Calculated properties

Formula  Space group  Case  Theory  Remark  Shortest O–O distance [Å]  Smallest separation between any oxygen atom and its nearest nickel neighbour [Å]  Smallest separation between any oxygen atom and its nearest aluminum neighbour [Å]  Shortest Ni–Ni distance [Å]  Smallest separation between any nickel atom and its nearest aluminum neighbour [Å]  Shortest Al–Al distance [Å]
Ni2Al3  P-3m1  randomly distributed O interstitials, 3.0 per 100 lattice sites, begun near sites of Ni, with those atoms pushed between the sites instead  GGA-PBEsol  not fully relaxed  2.51  3.00  1.82  2.60  2.36  2.62